DFT results

BaCaZn2Sn2 (P-3m1) by PBEsol (remark: doubtful: it relaxed to a cell whose proportions differ from the given one's by over 8%) → density of states within about 0.2 eV of the Fermi energy 0.215 states/eV per atom, VRH shear modulus G 30.33 GPa, polycrystalline Young's modulus (Hill) 73.69 GPa, elastic modulus C11 106.2 GPa, elastic modulus C12 23.17 GPa, elastic modulus C13 29.00 GPa
La2Te2S (R-3m) by vdW-DF2 → lowest optical-branch frequency at the BZ center (negative for an imaginary mode) 45.02 cm-1
TaNb2Ga (P4/mmm) by r2SCAN → in-plane ρλ product 19.68 10⁻¹⁶ Ω m², product of resistivity and electron mean free path along the c direction 14.44 10⁻¹⁶ Ω m²
Hf6CNO (P312), ε_[1-100] = -3%, uniaxial by MS-B86bl → density of states within about 0.2 eV of the Fermi energy 0.664 states/eV per atom
MgPt2Si2 (C2/m) by MACE-MPA-0 (machine-learned potential) → compression modulus 145 GPa
defect chalcopyrite CdGa2Te4 (I-4) by SOGGA (remark: doubtful: it includes the strain energy of another functional's geometry) → ΔEf -0.28 eV atom⁻¹
GeSSe (Cc) by HSE06 → calculated energy band gap 3.15 eV
Sr2Sc2O5 (C2/m) by r2SCAN → ΔEf -3.42 eV atom⁻¹
Al2B4N3P3 (C222) by HSE06 → calculated lowest direct band-gap energy E_dir 1.423 eV
LiAgB2O4 (I-4) by r2SCAN → ΔEf -1.96 eV atom⁻¹
ZrTiNi6 (Cmmm) by PBEsol → lowest optical-branch frequency at the BZ center (negative for an imaginary mode) 111.7 cm-1
Mg3ZnO4 (Pm-3m) by HSE12 → calculated energy band gap 4.72 eV